Calculations on Cl diffusion along the Σ13 (510)[001] STGB in bcc Mo with RPBE (remark: the same calculation in r2SCAN missed its lab check) yield a Q ∥ [001] (incl. any defect formation) of 1.26 eV.